Task: estimate the PBEsol ΔSCF on r2SCAN+rVV10 geometries result for a surface P atom (bonded to In, and to 3 O of the adsorbate; 0.5 Å above the adsorbate-free surface's top heavy atom) beside reacted RuO4 (split into O3Ru (on In and P) and O (on In and P)) on bare, unpassivated (110) InP (adsorbed at a surface density of 0.68 × 10¹⁴ per cm²) (remark: its lab check passed, but had no case like this; other products may be lower).
Answer: binding energy Eb of the phosphorus 2p3/2 level with respect to the vacuum level of the surface without adsorbates (calibrated to one measured line) 137.11 eV and P 2p3/2 binding energy shift relative to the substrate peak 3.60 eV

Q: What does r2SCAN ΔSCF on HSE06 geometries give for an added P atom (bonded to 2 O at 1.61 to 1.62 Å and 1 Si at 2.34 Å; 1.5 Å into the amorphous SiO2 from the interface) at a Si dangling bond (backed by two O and one Si) with P in place of the Si (charge 0; 1.5 Å into the amorphous SiO2 from the interface) in a stack of SiO2 on Si0.75Ge0.25(110) biaxially strained to the Si lattice constant (remark: atoms' shifts narrowly missed their lab check; one small model of the interface)?
A: The P 2p3/2 BE referenced to the Si0.75Ge0.25 VBM (calibrated to a single experimental peak) is 131.34 eV.

Task: estimate the RPBE ΔSCF on r2SCAN+rVV10 geometries result for a P atom (bonded to 3 Cl, and to Ir of the surface) of intact adsorbed PCl3 on Ir(111), with a quarter layer of O in fcc hollows (2×2) (coverage 0.98 per nm²) (remark: its lab check passed, but had no case like this; at best metastable, as a reacted form is lower).
Answer: P 2p3/2 core-level binding energy relative to EF (calibrated against one experimental peak) 132.22 eV